Calculated properties

CdHgZn2S4 (P-42m)
functional: SG4
electron band mass: 0.11 m_0

Ge₄SSeTe₂ (R3m, #160)
functional: rev-vdW-DF2
electron band mass: 0.28 m_0

GaBr2I (P-1)
functional: BEEF-vdW
electron band mass: 1.66 m_0

Rb₂SnZn₂Te₄ (C2/m, #12)
functional: PBEsol+U
remark: doubtful
electron band mass: 0.40 m_0

KNa2CaH5 (Immm)
functional: TASK
electron band mass: 0.78 m_0

Ba₂Ca₂Zn₂Bi₃As (Cm, #8)
functional: DFT (r2SCAN)
electron band mass: 0.11 m_0

YSc₂Al₂N₅ (Cm, #8)
functional: DFT (r2SCAN)
electron band mass: 0.35 m_0

GaBP₂ (Cm, #8)
functional: DFT (r2SCAN)
electron band mass: 0.37 m_0

MgZn₂CdSTe₃ (Pm, #6)
functional: DFT (r2SCAN)
electron band mass: 0.16 m_0

MgCdHgTe₃ (Cm, #8)
functional: DFT (LDA)
electron band mass: 0.06 m_0

K₂PtF₄Cl₂ (I4/mmm, #139)
functional: TPSS
electron band mass: 0.78 m_0

Cs3K3Br2ClI3 (Cm)
functional: DFT (LDA)
electron band mass: 0.35 m_0

Ba₂CaTe₃ (P3̄m1, #164)
functional: SCAN+rVV10
electron band mass: 0.37 m_0

Cs₃RbTeHI (I4mm, #107)
functional: PBEsol+D3(BJ)
electron band mass: 0.34 m_0

Sr₂PbO₄ (I4/mmm, #139)
functional: mBJ
electron band mass: 0.50 m_0

Ag₂ZnGeTe₂Se₂ (P1, #1)
functional: DFT (r2SCAN)
electron band mass: 0.08 m_0

Fr₂AgBiBr₃Cl₃ (Fmm2, #42)
functional: r²SCAN+D3(BJ)-ATM
electron band mass: 0.34 m_0

ordered Mg₀.₇₅Hg₀.₂₅S (P4̄3m, #215)
functional: MS0
electron band mass: 0.24 m_0

TiSiO₄ (Cmmm, #65)
functional: N12
electron band mass: 0.94 m_0

HfV₂O₄ (Imma, #74)
functional: DFT (PBEsol)
electron band mass: 0.53 m_0

Al₄P₂AsSb (R3m, #160)
functional: r²SCAN+D3(BJ)
electron band mass: 0.34 m_0

SrTeF₆ (Fm3̄m, #225)
functional: DFT (PBEsol)
electron band mass: 1.11 m_0

Cd₂HgZn₂S₅ (R3m, #160)
functional: HISS
electron band mass: 0.18 m_0

ordered Mg₀.₅Hg₀.₅S (I4̄2d, #122)
functional: BLYP
electron band mass: 0.18 m_0